Simulation summary

Al5CuPtAg in P4mm, #99, +0.75% [001] uniaxial strain by HSE06 hybrid DFT → mean density of states in a window of roughly ±0.2 eV centred on EF 0.253 states/eV per atom
TiV2Si2C5 in P3m1, #156, (0001)-plane biaxial strain: +0.5% by mBEEF (remark: doubtful: the average over energy may be far from the value at the Fermi level itself, and can even change the other way) → mean density of states in a window of roughly ±0.2 eV centred on EF 0.386 states/eV per atom